We ran DFT (r2SCAN) on an orthorhombic AuSn(100) slab [Pnma, no. 62] (film thickness 13.0 Å) (remark: doubtful) and found that its DOS near E_F (about ±0.2 eV) is 0.364 states/eV per atom. When the neutral point defect v_S (site 2 of 3) in rhombohedral HfSn3S7Se [R3m, no. 160] (24-atom host supercell, chemical potentials taken from the elemental phases) is calculated with r²SCAN+D3(BJ)+SOC (remark: doubtful: it includes the strain energy of another functional's geometry), the E_f is 1.83 eV. When rhombohedral ordered HfAs0.5P0.5 [R3m, no. 160] is calculated with PET-OMAD-S (machine-learned potential), the elastic stiffness coefficient c44 is 116.1 GPa, the Hill-averaged Poisson ratio is 0.267, the isotropic aggregate V_P is 4.775 km s⁻¹, the polycrystalline shear wave velocity is 2.694 km s⁻¹ and the Debye temperature Θ_D from the average sound velocity is 338.0 K. When Ag substituting for In (8-fold site) in IrIn3 [P42/mnm] (1 in 24) is calculated with DFT (r2SCAN), the DOS near E_F (about ±0.4 eV) is 0.315 states/eV per atom. When Sc6N5 [C2/m] is calculated with DFT (PBEsol), the bulk modulus B is 175 GPa. When a hexagonal KZnP(11-20) slab [P-6m2, no. 187] (film thickness 6.0 Å) is calculated with DFT (PBEsol), the surface energy γ is 0.62 J/m2. When the point defect Al_Hg (site 2 of 4) in orthorhombic ordered Hg0.875Zn0.125Te [Amm2, no. 38] (1/14 substitution) is calculated with BEEF-vdW (remark: doubtful: it includes the strain energy of another functional's geometry), the substitution energy E_sub is -0.55 eV. When the neutral point defect Li_i in tetragonal Pb3SnSe4 [I4/mmm, no. 139] (32-atom host supercell, chemical potentials taken from the elemental phases) is calculated with r²SCAN+rVV10, the E_f is -0.36 eV. We ran DFT (LDA) on Na3LiH4Se4 [P2] (remark: doubtful) and found that its harmonic mean of the directional hole effective masses is 1.248 m₀. When cubic Li3TeF [Pm-3m, no. 221] is calculated with PET-MAD-S 1.6 (machine-learned potential), the isotropic aggregate V_P is 4.732 km s⁻¹, the polycrystalline shear wave velocity is 2.947 km s⁻¹ and the Debye temperature Θ_D from the average sound velocity is 393.9 K. We ran DFT (r2SCAN) on tetragonal Ag2WSe4 [I-42m, no. 121] and found that its calculated energy gap is 1.16 eV. We ran r²SCAN+rVV10 on a tetragonal Ca4Mg(110) slab [I4/m, no. 87] (film thickness 13.6 Å) and found that its calculated energy gap is 0.00 eV. We ran DFT (r2SCAN) on orthorhombic YFeAl4 [Pmma, no. 51] and found that its formation energy per atom is -0.41 eV per atom. We ran PET-OMAD-S (machine-learned potential) on a tetragonal CaRuBN(100) slab [P4/nmm, no. 129] (film thickness 3.6 Å) and found that its surface energy γ is 1.67 J/m2. When monoclinic ordered NiSe1.5S0.5 [C2/m, no. 12] is calculated with HSE06+D3(BJ) (remark: doubtful: it includes the strain energy of another functional's geometry), the formation energy per atom is -0.36 eV per atom. When the neutral point defect Th_i in cubic ThS2 (thorium disulphide) [Fm-3m, no. 225] (48-atom simulation cell, S-rich chemical potentials) is calculated with DFT (LDA) (remark: doubtful: it includes the strain energy of another functional's geometry), the E_f is 4.96 eV. When an orthorhombic KPdH(100) slab [Cmcm, no. 63] (film thickness 5.4 Å) is calculated with HISS+SOC (remark: doubtful: it includes the strain energy of another functional's geometry), the surface energy γ is 0.29 J/m2. When an inverse Heusler Mn2FeGa(110) slab [F-43m, no. 216] (film thickness 4.0 Å) is calculated with hybrid DFT (HSE06), the magnetization M is 2.70 Bohr magnetons per atom. We ran r²SCAN+rVV10 on tetragonal MnPd2Au [P4/mmm, no. 123] and found that its DOS near E_F (about ±0.4 eV) is 0.418 states/eV per atom, its spin polarisation of the electronic states near the Fermi level is -8.09 % and its maximum site-projected spin moment is 4.310 μB. When a two-dimensional (2D) nanosheet of rhombohedral HfS2 (hafnium(IV) sulfide) [R-3m, no. 166] (3-layer) is calculated with GW (G₀W₀@HSE06), the calculated minimum vertical band gap is 3.483 eV. We ran DFT (PBEsol) on monoclinic Cu4Zn2Sn2Se3STe4 [Cm, no. 8] and found that its formation energy per atom is -0.26 eV per atom. When the point defect Bi_V in high-pressure delta-divanadium pentoxide (1/8 substitution) is calculated with hybrid DFT (HSE06), the calculated widest gap in the density of states around E_F is 2.624 eV and the calculated HOMO-LUMO gap is 2.624 eV. Experiment gives undoped V2O5 (Pmmn) a band gap of 2.2 eV. We ran DFT (PBEsol) on the neutral point defect v_In (site 1 of 2) in monoclinic CsTlIn2I4 [P2/m, no. 10] (32 atoms per supercell) and found that its mean radial displacement of the defect's first coordination shell (positive outward) is 0.199 Å and its displacement d_max of the most displaced host atom is 0.271 Å. When the point defect Fe_Cu in chalcopyrite CuBSe2 (1/8 substitution) is calculated with PBEsol+SOC, the total spin magnetic moment of the cell is 2.999 μB, the maximum site-projected spin moment is 2.572 μB and the largest absolute orbital contribution to an atom's magnetic moment is 0.097 μB.